Formula & System & Theory & Remark & Length of the shortest molybdenum–molybdenum bond [angstrom] & Largest bond length d(Mo–Mo) [angstrom] & Minimum Mo–C bond distance to the adsorbed species [angstrom] & max. Mo-C bond length (substrate-adsorbate) [angstrom] \\
\hline
clean Mo(110) & surface Mo atom (bonded to 10 Mo, and to 2 C of the adsorbate; 0.1 Å above the adsorbate-free surface's top heavy atom; one of 2 alike) beside intact adsorbed HfCp2Me2, adsorbed at an areal density of 0.89/nm² & r2SCAN+rVV10 & partly dissociated, with a bond stretched by over 18%; at best metastable, as a reacted form is lower & 2.69 & 3.17 & 2.41 & 2.46 \\